{"compound": "organosilicate glass (SiCOH) with two methyl groups to three Si (modelled as Si27C18O45H54)", "system": "reaction Si-O + H2O → Si-OH + H-O of one molecule with one Si-O bond, at one 1.62 Å bond picked as typical, with the attacked Si bonded to 3 O and 1 C, and the leaving O to 2 Si at an angle of 150° to the bond, at the transition state", "method": "r²SCAN+rVV10", "remark": "the glass is a bond-switching model", "d(Si–O) between the attacked and leaving atoms [angstrom]": 1.94, "distance from the molecule-derived O to the attacked Si site [angstrom]": 1.80, "distance between the O of the molecule and the transferred H [angstrom]": 1.37, "distance between the leaving O and the transferred H [angstrom]": 1.07}
{"compound": "a-SiO₂ (normal density, bond-switching model)", "system": "reaction Si-O + HF → Si-F + H-O of one molecule with one Si-O bond, at one 1.62 Å bond picked as typical, with the attacked Si bonded to 4 O, and the leaving O to 2 Si at an angle of 157° to the bond, in the product", "method": "r²SCAN+rVV10", "remark": "the glass is a bond-switching model", "d(Si–O) between the attacked and leaving atoms [angstrom]": 2.96, "distance from the molecule-derived F to the attacked Si site [angstrom]": 1.59, "distance between the F of the molecule and the transferred H [angstrom]": 3.32, "distance between the leaving O and the transferred H [angstrom]": 0.97}